DFT results

CaBe2As2 [P-3m1, no. 164]
functional: r2SCAN+rVV10
formation enthalpy: -0.77 eV/atom

GaSbO4 [P-421m, no. 113]
functional: r2SCAN+rVV10
formation enthalpy: -1.87 eV/atom

RbInO2 [R-3m, no. 166]
functional: DFT-r2SCAN
calculated bandgap: 2.77 eV

Sr3PO4N [P63mc]
functional: an estimate of Eu²⁺'s light (r2SCAN+U ΔSCF and a learned potential's force constants, scaled to measurement)
estimated Eu²⁺ 5d–4f emission energy: 2.12 eV

Sc2O3 [R-3c, no. 167], (01-12)-oriented surface
functional: DFT-r2SCAN
ionization energy calculated with the slab's functional: 5.97 eV
electron affinity χ at the slab's level of theory: 1.22 eV

Hf2BCl2 [R-3m, no. 166]
functional: rev-vdW-DF2
calculated density: 7.83 g/cm^3
N(EF): 0.22 per eV per atom

TaMnSb [F-43m, no. 216]
functional: DFT-r2SCAN
calculated density: 10.79 g/cm^3
E_hull (compound itself excluded from the hull): 156 meV/atom
crystal binding energy relative to isolated atoms: 4.62 eV/atom
N(EF): 0.31 per eV per atom

Ba4La2Bi3 [Fmmm]
functional: DFT-PBE
formation enthalpy: -0.77 eV/atom